When Zr5Ge4 (space group P21/c) (partner: Cu(001), face: (1 0 0)) is calculated with a learned potential, on a structure that it relaxed and DFT didn't, the work of adhesion to Cu(001) from a machine-learning potential (structure relaxed with the potential, not with DFT) is 3.17 J/m2, the MLIP wetting ratio with Cu(001) (MLIP-relaxed structure, no DFT relaxation) is 0.84 and the MLIP interfacial energy with Cu(001) (MLIP-relaxed geometry, no DFT relaxation) is 0.48 J/m2.